triclinic Ti3In2S6 (P-1, triclinic) / r²SCAN / density of electronic states at ε_F 0.30 per eV per atom